shorted FeCAP made of (001)-oriented Pca21 Hf₀.₅Zr₀.₅O₂ and W(110) electrodes, 8 cation planes thick, ordered alloy, bcc W strained to fit the film, abrupt single-domain model, polarization counted from cubic fluorite, with Ti in place of all the outermost cations at its top interface, polarized away from the top interface by r²SCAN+rVV10 (remark: not checked against measurements) → P_⊥ (E = 0, mid-film structure, vs. cubic fluorite) 56.6 μC cm⁻², electric displacement field at the center of the film 57.1 μC cm⁻², ε_zz at the film center (relative to bulk at the same in-plane lattice) -0.3 %, average out-of-plane polar off-centering of cations relative to anions in the bulk 0.29 Å
m-hafnium dioxide, zirconium dopant on a hafnium site (ZrHf), charge -1, spin 1/2, about C1 symmetry, nucleus: Hf with 7 O at 2.05 to 2.25 Å, 5.77 Å from the atom with the most spin by HSE06 hybrid DFT (remark: hardly checked against measurements for such a metal; the orbital term is left out, and may be large; the isotropic part lacks core polarization) → principal component of A(¹⁷⁷Hf) with the smallest absolute value 8.20 MHz, ¹⁷⁷Hf A-tensor eigenvalue of intermediate magnitude 8.76 MHz, ¹⁷⁷Hf HFC principal value A_ii (greatest in magnitude) 9.00 MHz
GaAs (gallium(III) arsenide) in F4̄3m, ordered alloy formed by replacing 1 out of every 8 Ga atoms with Al, cell formula Ga₇AlAs₈, SG F4̄3m, charge 0, tensile axis [111], other σ_ij = 0 by RPBE → σ_true at 14.2% tensile strain 9.79 GPa, σ_true at 15% tensile strain 9.74 GPa, σ_true at 16.2% tensile strain 9.52 GPa, σ_true at 17.5% tensile strain 8.88 GPa
gas-phase dissociative electron attachment e⁻ + SiH3(nBu) → SiH2(nBu) + H⁻ by r²SCAN-D4//ωB97X-D3(BJ) (remark: not checked against measurements) → thermochemical threshold at 0 K 3.07 eV